{"formula": "triclinic LiCl2(100) slab", "sg": "P-1, No. 2", "case": "slab thickness = 17.5 Å", "xc": "HSE", "CBM depth below vacuum [eV]": 3.80}
{"formula": "B2 VRu", "sg": "Pm-3m", "case": "(110) surface, 4.2 Å film", "xc": "r2SCAN+SOC", "work function [eV]": 4.71}
{"formula": "orthorhombic InScTe3", "sg": "Cmc21, No. 36", "case": "atomically thin sheet, 2L", "xc": "HSE", "electron band mass [mₑ]": 0.29}
{"formula": "cubic OsYBa2O6(110) slab", "sg": "Fm-3m, No. 225", "case": "slab thickness = 5.9 Å", "xc": "r²SCAN", "remark": "not the ground state", "ionization potential [eV]": 3.22}
{"formula": "monoclinic Al4NiPt4Ru3", "sg": "Cm, No. 8", "xc": "r²SCAN", "density of states within about 0.4 eV of the Fermi energy [states/eV per atom]": 0.685}
{"formula": "rhombohedral TiAg3F7", "sg": "R3m, No. 160", "xc": "RS-DDH", "calculated max. energy gap near EF [eV]": 4.520, "calculated HOMO-LUMO gap [eV]": 4.520}
{"formula": "ScCl", "sg": "R-3m", "case": "sheet, 3 layers", "xc": "vdW-DF-C09", "density of states within about 0.2 eV of the Fermi energy [states/eV per atom]": 1.779}
{"formula": "HfNbN2", "sg": "P-6m2", "xc": "GGA-PBEsol", "density of states within about 0.4 eV of the Fermi energy [states/eV per atom]": 0.305}